DFT results

Compound  Space group  System  experiment  Theory  Work function [eV]
orthorhombic osmium diboride  Pmmn, No. 59  (100) surface  -  r²SCAN+rVV10  5.3
Zr2Ir2Zn  Immm, No. 71  (112) surface  -  DFT (r2SCAN)  4.0
Ni  Fm-3m  (331) surface  Ni (Fm-3m): work function 5.22 eV  r²SCAN+rVV10  4.6